We ran DFT (r2SCAN) on CsRbMnHgF6 (F-43m) (remark: doubtful: it includes the strain energy of another functional's geometry) and found that its mixing energy relative to Rb2MnHgF6 and Cs2MnHgF6 in the Fm-3m structure is 1.650 meV per atom.